Computed values

- Ti2NiAl3 (space group P6_3/mmc, no. 194), (10-10) face, d_slab = 13.2 Å: GGA-PBEsol magnetic moment 0.18 μB/atom
- Ta2Cr2O11 (space group R-3m, no. 166): LDA+U calculated band gap 1.87 eV